First-principles data

## thortveitite-type Ca₂As₂O₇
DFT-PBEsol results
average Ca-site bond length (6 nearest neighbors): 2.334 Å

## CaYbMg4Bi4 in C2/m
DFT-PBEsol results
average Ca-site bond length (6 nearest neighbors): 3.258 Å